Calculated properties

α-LaB₃O₆, (010) face, terminated by 2 B, with 2 O beneath | r²SCAN | surface energy: 0.62 J/m2
AlYBa₂Se₅ in P-1, Mg_{Al} | r2SCAN+rVV10 with HSE06 band edges (remark: further charges may be stable) | unpaired electrons (charge 0): 1 | unpaired electrons (charge -1): 0.00